Q: What does r2SCAN+rVV10 give for a loss peak (mostly the Si-H stretch of SiH bonded to three Si) in the infrared difference spectrum (after less before, reacting groups only, field normal to the surface, 20 cm-1 line width) of the step B2H6(g) → BH3* + BH3(g) (at two neighbouring top atoms (bare Si and bare Si)) on otherwise H-covered Si(111) (1.2 nm² cell) (remark: not checked against measurements; the product may have lower forms)?
A: The decrease in IR intensity per cell (single-line equivalent, matched by peak height) is 28 km/mol.